Simulation summary

P3Cl14Br in I4/m, uniaxial [110] strain of -3%, laterally clamped by HSE06 → mean nearest-neighbour (NN) spacing 2.106 Å, smallest first-neighbour distance of phosphorus 1.942 Å, longest P–neighbour distance in the first coordination sphere 2.142 Å
CoPt3Pd4 in C2/m, with the lattice vectors of CoPt3Ni4 by r²SCAN → mean nearest-neighbour (NN) spacing 2.552 Å, mean Pd-site bond distance (CN = 12) 2.623 Å
AcAuTeO6 in P312, with the lattice vectors of AcCuTeO6 by r²SCAN → mean nearest-neighbour (NN) spacing 1.986 Å, mean Au-site bond distance (CN = 6) 2.126 Å
TiRuSi in Pnma, -4.5% biaxial (001) strain at constant perpendicular cell length by r²SCAN → mean nearest-neighbour (NN) spacing 2.418 Å, smallest first-neighbour distance of ruthenium 2.325 Å, longest Ru–neighbour distance in the first coordination sphere 2.359 Å
Pt2Al3 in P-3m1, uniaxial [11-20] strain of +2%, laterally clamped by r²SCAN → mean nearest-neighbour (NN) spacing 2.516 Å, smallest first-neighbour distance of platinum 2.500 Å, longest Pt–neighbour distance in the first coordination sphere 3.007 Å
MoFe2B4 in Immm, +2% biaxial (001) strain at constant perpendicular cell length by r²SCAN → mean nearest-neighbour (NN) spacing 1.968 Å, smallest first-neighbour distance of molybdenum 2.365 Å, longest Mo–neighbour distance in the first coordination sphere 2.450 Å
wurtzite beryllium oxide, uniaxial [1-100] strain of -3.6%, laterally clamped by HSE06 → mean nearest-neighbour (NN) spacing 1.608 Å, smallest first-neighbour distance of beryllium 1.608 Å, longest Be–neighbour distance in the first coordination sphere 1.639 Å
MnPd in P4/mmm, uniaxial [001] strain of +1.5%, laterally clamped by PBEsol → mean nearest-neighbour (NN) spacing 2.692 Å, smallest first-neighbour distance of manganese 2.692 Å, longest Mn–neighbour distance in the first coordination sphere 2.783 Å
Nb6FeSb2 in P-62m, on the lattice of Nb6FeBi2 by r²SCAN → mean nearest-neighbour (NN) spacing 2.723 Å, mean Sb-site bond distance (CN = 9) 2.912 Å
ordered Ge0.5Si0.5O2 in P-42_1m, +1.6% biaxial (001) strain at constant perpendicular cell length by r²SCAN → mean nearest-neighbour (NN) spacing 1.795 Å, smallest first-neighbour distance of oxygen 1.779 Å, longest O–neighbour distance in the first coordination sphere 1.925 Å
Ba2AgLiTe2F2 in P-4m2, +2.25% shear strain between [001] and [100] by r²SCAN → mean nearest-neighbour (NN) spacing 2.743 Å, smallest first-neighbour distance of tellurium 2.815 Å, longest Te–neighbour distance in the first coordination sphere 2.877 Å
FeCo8 in I4/mmm, uniaxial [100] strain of +2%, laterally clamped by PBEsol → mean nearest-neighbour (NN) spacing 2.438 Å, smallest first-neighbour distance of cobalt 2.428 Å, longest Co–neighbour distance in the first coordination sphere 2.555 Å
ordered ZrSi0.5Ge1.5 in C2, with the lattice vectors of Ti2SiGe3 by r²SCAN → mean nearest-neighbour (NN) spacing 2.587 Å, mean Zr-site bond distance (CN = 10) 2.764 Å
Sn6SSe2Te3 in C2/m, with the lattice vectors of Ge6SSe2Te3 by r²SCAN → mean nearest-neighbour (NN) spacing 2.826 Å, mean Sn-site bond distance (CN = 6) 2.882 Å
VCrB2 in Amm2, +2.25% biaxial (001) strain at constant perpendicular cell length by r²SCAN → mean nearest-neighbour (NN) spacing 2.016 Å, smallest first-neighbour distance of chromium 2.229 Å, longest Cr–neighbour distance in the first coordination sphere 2.299 Å
WRuIr2O8 in Cmm2, uniaxial [100] strain of +3%, laterally clamped by r²SCAN → mean nearest-neighbour (NN) spacing 1.971 Å, smallest first-neighbour distance of ruthenium 1.971 Å, longest Ru–neighbour distance in the first coordination sphere 2.067 Å
β-oxygen, pressure: 0.5 GPa by HSE06+D3 → mean nearest-neighbour (NN) spacing 1.210 Å, smallest first-neighbour distance of oxygen 1.210 Å, longest O–neighbour distance in the first coordination sphere 1.210 Å
FeCoNi in P3m1, with the lattice vectors of RuCoNi by PBEsol → mean nearest-neighbour (NN) spacing 2.480 Å, mean Fe-site bond distance (CN = 12) 2.567 Å
YNi3B2 in P6/mmm, with the lattice vectors of YRh3B2 by r²SCAN → mean nearest-neighbour (NN) spacing 2.356 Å, mean Ni-site bond distance (CN = 4) 2.205 Å
Zn3SiSe2F6 in P-3m1, with the lattice vectors of Zn3SiS2F6 by HSE06+D3 → mean nearest-neighbour (NN) spacing 1.941 Å, mean Se-site bond distance (CN = 3) 2.293 Å
Zr8Cu2FeNi in P422, +3.6% [001]/[110] shear strain by r²SCAN → mean nearest-neighbour (NN) spacing 2.697 Å, smallest first-neighbour distance of zirconium 2.701 Å, longest Zr–neighbour distance in the first coordination sphere 3.486 Å
Rb2NiF4 in I4/mmm, spins 120° spiral by PBEsol → mean nearest-neighbour (NN) spacing 2.243 Å
Ru5Ir in Amm2, with the lattice vectors of Fe5Ir by PBEsol → mean nearest-neighbour (NN) spacing 2.449 Å, mean Ru-site bond distance (CN = 12) 2.478 Å
MgCrF5 in C2/c, spin spiral, turn angle 90° by PBEsol → mean nearest-neighbour (NN) spacing 1.895 Å